LDA predicts that Zn3AuCa(110) (Cmcm) (d_slab = 15.3 Å) has a density of electronic states g(E) within roughly 0.2 eV on either side of the Fermi level of 0.463 states/eV per atom. LDA gives the (010) surface of CuFe2S3 (Pnma) (9.6 Å film) a density of electronic states g(E) within roughly 0.2 eV on either side of the Fermi level of 0.769 states/eV per atom. GGA-PBEsol gives InAu4Sc5(101) (P4/mmm) (d_slab = 6.6 Å) a density of electronic states g(E) within roughly 0.2 eV on either side of the Fermi level of 0.994 states/eV per atom. r²SCAN gives the (001) surface of Ti4Nb2Mo (P-1) (18.1 Å film) a density of electronic states g(E) within roughly 0.2 eV on either side of the Fermi level of 1.308 states/eV per atom. SOGGA gives Bi2SnZr6(10-10) (P-62m) (d_slab = 20.0 Å) a density of electronic states g(E) within roughly 0.2 eV on either side of the Fermi level of 0.772 states/eV per atom. GGA-PBEsol predicts that Al3In2PdY3 (P-62m) has a density of electronic states g(E) within roughly 0.2 eV on either side of the Fermi level of 0.312 states/eV per atom, a Hill-averaged shear modulus G_H of 56.55 GPa, a VRH Young's modulus of 139.0 GPa, a single-crystal elastic constant C11 of 144.1 GPa, a single-crystal elastic constant C12 of 51.36 GPa and a single-crystal elastic constant C13 of 58.05 GPa. GGA-PBEsol predicts that a (11-20)-oriented film of Ni2TaP2 (film thickness ~15 Å, plane indexed on the ordered lattice, Co replacing the outermost Ni atoms) has a density of electronic states g(E) within roughly 0.2 eV on either side of the Fermi level of 0.728 states/eV per atom, an electron spin polarization in an energy window around E_F of -10.83 % and a largest on-site spin moment of 0.338 μB. HISS predicts that a (001) film of Fe3Co4 (about 10 Å thick ({100} on the underlying cubic axes), with Mn for the outermost Co) has a density of electronic states g(E) within roughly 0.2 eV on either side of the Fermi level of 0.223 states/eV per atom, an electron spin polarization in an energy window around E_F of -5.22 % and a largest on-site spin moment of 4.090 μB. LDA gives TiFePt2 (I4/mmm) a density of electronic states g(E) within roughly 0.2 eV on either side of the Fermi level of 0.701 states/eV per atom, a mean magnitude of the group velocity on the Fermi surface of 3.640 10⁵ m/s, an electron spin polarization in an energy window around E_F of -38.00 % and a largest on-site spin moment of 2.448 μB. GGA-PBEsol predicts that Au4Er(110) (I4/m) (d_slab = 4.7 Å) has a density of electronic states g(E) within roughly 0.2 eV on either side of the Fermi level of 1.583 states/eV per atom, an electron spin polarization in an energy window around E_F of -82.68 % and a largest on-site spin moment of 2.530 μB. mTASK gives CuNi2Co (I4/mmm) a density of electronic states g(E) within roughly 0.2 eV on either side of the Fermi level of 0.796 states/eV per atom, a mean magnitude of the group velocity on the Fermi surface of 3.125 10⁵ m/s, an electron spin polarization in an energy window around E_F of -71.79 % and a largest on-site spin moment of 2.212 μB. optPBE-vdW gives W2Ti2CN (I-4m2) a density of electronic states g(E) within roughly 0.2 eV on either side of the Fermi level of 0.741 states/eV per atom.